DFT results

Within GGA-PBEsol, MnRhNiGa [No. 216] (remark: doubtful: the cell is unstable against strain in DFT) is found to have an elastic tensor component C11 of 175.8 GPa, an elastic tensor component C12 of 203.0 GPa and an elastic tensor component C44 of 113.0 GPa.
The neutral platinum vacancy in CoPt2Al4 [No. 166] (28-atom cell) was studied in GGA-PBEsol, where its D(E) averaged from about 0.4 eV below to about 0.4 eV above EF equals 0.281 states/eV per atom.